## the gas-phase dissociative ionization e⁻ + Zr(O)H2 → ZrH2 + O⁺ + 2 e⁻
B2GP-PLYP-D3(BJ)//ωB97X-D3(BJ) results
remark: not checked against measurements
0 K thermochemical threshold energy: 21.69 eV

## ZrO₂:Er (6.25 cat%) in the monoclinic P21/c phase with compensating V_O on 1.56% of sites, stress-free, one quasi-random Zr30Er2O63 cell
HSE06 on r2SCAN+rVV10 geometries results
remark: not checked against measurements; 4f levels left out
theoretical Eg (counting any defect levels): 5.09 eV

## OC(O)C(O)CC(O)O adsorbed on Cu(111)
rev-vdW-DF2 results
remark: this method missed its lab check
formation energy taking H₂O(g), CH₄(g) and H₂(g) as reference states: 8.80 eV

## aqueous cleavage of the Si-B bond of SiH2(OH)-BH3⁻ (a cluster model of boron-doped silicon) by OH⁻, 3 further explicit waters, etchant at 1 mol/L, direct path with no adduct
r2SCAN-D4/SMD//B3LYP-D4 results
remark: this method missed its lab check; continuum solvation is poor at so high a charge
largest free energy barrier at 25 °C measured from the reactants or any preceding minimum: 135.9 kJ mol⁻¹
log10 of the Eyring rate constant per bond (s⁻¹) at 25 °C and 1 M etchant: -11.0

## amorphous InGaZnO_x (In/Ga/Zn molar ratio 2/1/1), Zn atom (bonded to 4 O; 3.74 Å from the defect) at an O vacancy holding one H (charge -1; as H on metal; the missing O was bonded to 1 Ga and 2 Zn; nearest metals Zn at 1.6 Å, Ga at 1.6 Å, Zn at 2.2 Å, Zn at 2.6 Å and In at 3.3 Å)
DFT (r2SCAN) results
remark: not checked against measurements; a learned potential made the glass; the structure isn't a minimum in HSE06; it may ionize in a larger cell; metals trap two of the electrons, and in HSE06 such forms are almost never as stable as charge +1; without the cell's charged background, about 0.2 eV higher per unit of positive charge; with the core hole its sign may differ
ΔEB(Zn 1s, initial state) with respect to the pristine-film Zn average: 0.20 eV
initial-state Zn 1s core-level shift (CLS) from the same atom's binding energy in the pristine structure: 0.03 eV

## wurtzite Al₀.₆₇Sc₀.₃₃N doped with 16.7% La on the cation sites, (0001) film at +1% biaxial strain, one quasi-random Al24Sc16La8N48 cell
DFT (PBEsol) results
remark: the same calculation in r2SCAN+rVV10 missed its lab check
thickness coupling coefficient kt²: 18.1 %

## 2×1-reconstructed Si(001), otherwise Br-terminated, reaction PH3(g) → PH2* + H* (dissociative adsorption) at the two atoms of one dimer (bare Si and bare Si), 2.36 nm² cell
HSE06-D3(BJ)//r2SCAN+rVV10 results
remark: r2SCAN+rVV10 missed its lab check on barriers
activation energy from the adsorbed state: 0.74 eV
ETS relative to separated reactants: -0.90 eV
energy barrier of the reverse step: 1.67 eV

## compacted amorphous SiO₂, one CH4 molecule, at one cell's lowest site, centred 2.84 Å from the nearest atom of the undisturbed glass, closest contact H to O 2.25 Å, at rest
r2SCAN+rVV10 results
remark: the glass is a bond-switching model
ω_harm of the guest (highest mode, fixed host): 3230 cm⁻¹
harmonic vibrational frequency of the guest's 2nd highest mode with the glass atoms frozen: 3190 cm⁻¹
3rd highest harmonic frequency of the guest (host atoms fixed): 3160 cm⁻¹
harmonic wavenumber ν̃ of the 4th highest guest mode in a rigid glass matrix: 3050 cm⁻¹
harmonic wavenumber ν̃ of the 5th highest guest mode in a rigid glass matrix: 1560 cm⁻¹
harmonic wavenumber ν̃ of the 6th highest guest mode in a rigid glass matrix: 1550 cm⁻¹

## a-HfO₂ with an OH site density of 6.7 sites/nm², reaction Hf(NMe2)4 → HfC8H24N4(H)* (in which the surface's O-H bond parts, with what it took from the surface in brackets; Hf(NMe2)4 = tetrakis(dimethylamido)hafnium) at a full inhibitor layer of chlorotrimethylsilane (bound by SiMe3Cl + H* → SiC3H9* + HCl; 2.5 per nm²), less one molecule per cell,, 1.19 nm² cell
optB88-vdW//r2SCAN+rVV10 results
remark: not checked against measurements; a product has no bond to the surface, and might desorb; one patch of a glass that a learned potential made
reaction energy from the separated reactants to the adsorbed products: -1.35 eV

## cristobalite-like germanium diselenide (space group No. 122), Zn_{Ge}, with the pure elements as reservoirs
hybrid DFT (HSE06) results
remark: not checked against measurements
formation energy with the Fermi level at midgap: 0.40 eV
equilibrium charge state for a mid-gap Fermi level: -2 e
energy of formation for net charge 0 with the electron chemical potential at the VBM: 0.63 eV
energy of formation for net charge -2 with the electron chemical potential at the VBM: 2.88 eV

## zirconium disilicide (space group No. 63), randomly distributed Si_Zr substitutional defects, 2.9 per 100 lattice sites, or 9% of the Zr sites
DFT (PBEsol) results
remark: many defects may have changed form on relaxing
r.m.s. atomic displacement √⟨u²⟩ relative to the lattice sites: 0.12 Å
largest principal strain against the perfect crystal at equal volume (in any cell, uncertain by up to 2 points): 0.7 %

## isolated Be⁰–Se⁰ atom pair, lowest electronic state found, spin-unrestricted
scalar-relativistic r2SCAN results
expectation value of the S² operator with the atoms 0.35 Å apart: 0.00
expectation value of the S² operator with the atoms 0.4 Å apart: 0.00
expectation value of the S² operator with the atoms 0.45 Å apart: 0.00
expectation value of the S² operator with the atoms 0.5 Å apart: 0.00
expectation value of the S² operator with the atoms 0.6 Å apart: 0.00
expectation value of the S² operator with the atoms 0.7 Å apart: 0.00

## gaseous PdOF, name: fluorooxopalladium
ωB97X-D3(BJ) results
distance between the palladium and oxygen atoms: 1.747 Å
distance between the palladium and fluorine atoms: 1.894 Å
angle F-Pd-O: 180 degrees

## an isolated pair of neutral H and O atoms, lowest electronic state found, head-on collision, by centre-of-mass energy
scalar-relativistic MP2 results
remark: not checked against measurements
closest-approach distance at 1 eV: 0.656 Å
closest-approach distance at 3 eV: 0.623 Å
closest-approach distance at 10 eV: 0.546 Å
closest-approach distance at 30 eV: 0.4371 Å
closest-approach distance at 100 eV: 0.2955 Å
closest-approach distance at 300 eV: 0.172 Å

## Be and Ge co-doped wurtzite AlN (12.5% and 12.5% of cation sites, respectively), stress-free, one quasi-random Al36Be6Ge6N48 cell
r2SCAN+rVV10 results
effective CN of N: 4.0
mean bond length of nitrogen atoms: 1.872 Å

## gas-phase reaction Ta(NtBu)(NEtMe)3 → Ta(NtBu)(NHMe)(NEtMe)2 + C2H4
r2SCAN-D4//PBE0-D3(BJ) results
remark: not checked against measurements
ΔrH(298 K): 86.4 kJ mol⁻¹